Calculated properties

* InAlS3 (P61): r2SCAN+rVV10 formation energy -1.0 eV/atom
* orthorhombic AgPS (Pnma, No. 62): an optimally tuned hybrid (PBE-based) tuned share of exact exchange at short range 25.8 %, spread of the Wannier function that it's tuned on 2.28 Å²
* monoclinic Hf₃Na₂Te₆ (C2/m, No. 12): r2SCAN+rVV10 shear modulus 22 GPa, Young's modulus 55 GPa
* tetragonal Hf₃P (P4₂/n, No. 86), (201) face: r2SCAN meta-GGA surface energy 2.1 J/m2
* VMo3O6 (R3): r2SCAN+U formation energy -2.1 eV/atom
* kyawthuite (bismuth antimonate): HSE06 (on a learned potential's structures, which DFT didn't relax again where its forces were small, with any size correction from that potential's own relaxations, and in HSE06's lattice) migration barrier for interstitial Cu along the easiest path, by HSE06 0.404 eV
* trigonal Al₁₅Ge₁₆VO₄₈ (P312, No. 149): r2SCAN meta-GGA density 4.23 g/cm³, energy above competing phases 23 meV/atom, cohesive energy 5.65 eV/atom
* Ca2InPN4 (Pmn21), (120) surface: DFT-LDA surface energy 1.1 J/m2